First-principles data

Compound, Space group, System, Method, Remark, Result
cubic ZrN(100) on top of trigonal PtSe2(0001), -, -, r2SCAN+rVV10, -, ideal work of separation 1.40 J/m^2; smallest cross-interface atomic separation 2.77 Å; work function of the film minus that of the substrate -2.75 eV
a-Al2O3/AlIr interface, -, -, r2SCAN with HSE06 band edges, a learned potential made the glass; doubtful, p-type Schottky barrier 4.20 eV
"cubic C(110) on top of pyroxene-type BiGaO3(001), fit 2", -, -, r2SCAN+rVV10, -, smallest cross-interface atomic separation 1.39 Å
Ta2Nb10SnC4P7, "P-6m2, hexagonal", -, r2SCAN, -, elastic shear modulus 124 GPa; Young's modulus of elasticity 310 GPa
rhombohedral RbYS2(0001) on top of orthorhombic PbBi2S4(100), -, -, r2SCAN+rVV10, -, ideal work of separation 0.676 J/m^2; smallest cross-interface atomic separation 2.64 Å; interface dipole potential step ΔV -3.61 eV
GaAsSb (Sb fraction 0.8125)/AlAs heterojunction (substrate: In0.3625Ga0.6375As(110)), -, -, HSE06 with spin–orbit coupling, -, conduction band offset of the second layer with respect to the first layer 0.0764 eV; valence band offset of the first layer with respect to the second layer 1.31 eV; computed energy gap of the first layer 0.489 eV; computed energy gap of the second layer 1.87 eV
AlGaN (Al fraction 0.1875)/AlGaN (Al fraction 0.5625) heterojunction (substrate: AlN(0001)), -, -, HSE06 with spin–orbit coupling, this method failed a lab check: barrier for holes, valence band offset of the first layer with respect to the second layer 0.378 eV
rhombohedral Bi(01-12) on top of tetragonal SrO2(001), -, -, r2SCAN+rVV10, -, smallest cross-interface atomic separation 2.97 Å; interface dipole potential step ΔV 0.350 eV
MnFeCoPt, "F-43m, cubic", -, r2SCAN, -, epitaxial strain on InP(001) at the optimal symmetry-conserving lattice match 1.4 %; minimal coincident interface area (MCIA) with InP(001) at 2% tolerance 17 Å²; misfit strain for the best simple symmetry-preserving match to InP(001) 1.4 %; misfit strain for the best simple lattice match to InP(001) 1.4 %
Bi(0001) on AlF3(11−20) (rhombohedral trifluoride structure), -, -, r2SCAN+rVV10, -, interfacial spacing d 1.99 Å
TaCoSi, "Pnma, orthorhombic", partner: Cu(001), "a learned potential, on a structure that it relaxed and DFT didn't", -, "interfacial work of adhesion to (001)-oriented copper, with both relaxation and energies from an ML potential rather than DFT 3.93 J/m^2; MLIP wetting ratio with Cu(001) (MLIP-relaxed structure, no DFT relaxation) 1.03"
"Pnma Co2Si(001) on P42/nmc ZrO2(101), fit 3", -, -, r2SCAN+rVV10 with HSE06 band edges, this method failed a lab check: a barrier's change between two metals on one substrate, n-type Schottky barrier 1.78 eV; p-type Schottky barrier 3.91 eV
Pm-3m TiTc(100) on Fm-3m HfN(100), -, -, r2SCAN+rVV10, -, ideal work of separation 6.13 J/m^2; smallest cross-interface atomic separation 2.14 Å; work function of the film minus that of the substrate 1.87 eV
W/Si(001), -, -, r2SCAN, -, energy per unit interface area 1.58 J/m^2
Ti6SnN3, P63/mmc, -, r2SCAN, -, ΔHf -1.26 eV/atom
monolayer α-In2Se3 (tetrahedral In down) on Pt(110), -, -, r2SCAN+rVV10 with HSE06 band edges, "the sheet didn't stay whole; this method failed a lab check: a barrier's change between two contacts, against spectra", n-type Schottky barrier 0.114 eV; p-type Schottky barrier 1.42 eV
zinc-blende ZnTe(100) on top of delafossite CuCrO2(1-102), -, -, r2SCAN+rVV10, -, ideal work of separation 0.814 J/m^2; smallest cross-interface atomic separation 2.00 Å; interface dipole potential step ΔV 0.549 eV
P-3m1 MgI2(01-11) on Pnnm OsSb2(010), -, -, r2SCAN+rVV10, -, ideal work of separation 0.266 J/m^2; smallest cross-interface atomic separation 2.96 Å; interface dipole potential step ΔV -0.0480 eV
a-HfO2/Sc3Pt interface, -, -, r2SCAN, a learned potential made the glass, work function of the separated electrode 3.13 eV; work of separation with slabs frozen at the interface geometry 3.91 J/m^2
Pnma Ir2Si(010) on R-3m B(01-12), -, -, r2SCAN+rVV10 with HSE06 band edges, this method failed a lab check: a barrier's change between two metals on one substrate, n-type Schottky barrier 1.63 eV; p-type Schottky barrier 0.428 eV
cubic GaSb(110) on top of monoclinic As2Se3(010), -, -, r2SCAN+rVV10, -, ideal work of separation 0.362 J/m^2; smallest cross-interface atomic separation 2.66 Å; interface dipole potential step ΔV 0.0478 eV
W(110) on LaScO3(001) (orthorhombic perovskite structure), -, -, r2SCAN+rVV10, -, interfacial spacing d 1.46 Å
bcc Mo(100) on top of rutile IrO2(110), -, -, r2SCAN+rVV10, -, ideal work of separation 4.70 J/m^2; smallest cross-interface atomic separation 2.06 Å; work function of the film minus that of the substrate -2.17 eV
Ho/BP(110), -, -, r2SCAN with HSE06 band edges, this method failed a lab check: a barrier's change between two contacts on one III–V crystal; this method failed a lab check: a barrier's change between two nitrides or other such compounds on Si or Ge; 4f levels left out, n-type Schottky barrier 1.28 eV; p-type Schottky barrier 0.664 eV
monoclinic TaON(100)/ferroelectric orthorhombic ZrO2(100) junction, -, -, r2SCAN+rVV10 with HSE06 band edges, -, valence band offset of the film with respect to the substrate 1.45 eV; conduction band offset of the film with respect to the substrate -0.969 eV
cubic Ar(110)/cubic GaN(110) junction, -, -, r2SCAN+rVV10 with HSE06 band edges, -, valence band offset of the film with respect to the substrate -4.71 eV; conduction band offset of the film with respect to the substrate 2.70 eV
"rutile IrO2(100)/cubic Li2Te(110) Schottky contact, fit 2", -, -, r2SCAN+rVV10 with HSE06 band edges, this method failed a lab check: a barrier's change between two metals on one substrate, n-type Schottky barrier 2.26 eV; p-type Schottky barrier 0.663 eV
wurtz-kesterite Ag2ZnSiS4(010)/cubic Si(111) junction, -, -, r2SCAN+rVV10 with HSE06 band edges, -, valence band offset of the film with respect to the substrate -1.57 eV; conduction band offset of the film with respect to the substrate 0.292 eV
ZnTe/MgSe heterojunction (substrate: Zn0.25Cd0.75Se(001)), -, -, HSE06 with spin–orbit coupling, -, conduction band offset of the second layer with respect to the first layer -0.356 eV; valence band offset of the first layer with respect to the second layer 1.81 eV; computed energy gap of the first layer 2.01 eV; computed energy gap of the second layer 3.47 eV
InGaAs (In fraction 0.5)/InAlP (In fraction 0.625) heterojunction (substrate: InP(001)), -, -, HSE06 with spin–orbit coupling, -, conduction band offset of the second layer with respect to the first layer 0.793 eV; valence band offset of the first layer with respect to the second layer 0.492 eV; computed energy gap of the first layer 0.652 eV; computed energy gap of the second layer 1.94 eV
tetragonal MgF2(100) on top of cubic CaO(100), -, -, r2SCAN+rVV10, -, ideal work of separation 0.309 J/m^2; smallest cross-interface atomic separation 2.50 Å; interface dipole potential step ΔV 0.558 eV
C2/c CaAl4O7(100) on C2/c CaGa4O7(100), -, -, r2SCAN+rVV10 with HSE06 band edges, -, valence band offset of the film with respect to the substrate -0.218 eV; conduction band offset of the film with respect to the substrate 1.18 eV